formula; case; theory; remark; result
bare Mo(110) surface; "reaction MoOCl4 → MoOCl3* + Cl* at a full inhibitor layer of butylphosphonic acid (bound by BuPO3H2 → PC4H10O3* + ½ H2; 5.9 per nm²), 1.54 nm² supercell"; optB88-vdW//r2SCAN+rVV10; "not checked against measurements; from a constrained structure, not a true saddle; the adsorbed precursor is ionized, so this holds only at about one per cell"; activation barrier (from the adsorbed state) 7.30 eV
aqueous reaction with reactants S(O)₂(OH)(OOH) and SiH(SiH₃)₃ and products H₂SO₄ and Si(OH)(SiH₃)₃; un-ionized molecules at 1 M in pure water, without explicit solvation; PBE0-D3(BJ)/SMD//B3LYP-D4; checked against only a few measurements; Gibbs energy of reaction at 25 °C -407.8 kJ/mol
H-loss channel forming CH₃CHBr⁻ in DEA to gaseous C₂H₅Br; parent molecule: bromoethane; ωB97M-V//ωB97X-D3(BJ); not checked against measurements; thermochemical threshold energy at 0 K 3.43 eV
acetone adsorbed on bare anatase TiO2(101); coverage 0.86 per nm², intact; r2SCAN+rVV10; -; "net Bader charge on the adsorbate 0.06 e; vacuum level shift on adsorption -1.09 eV"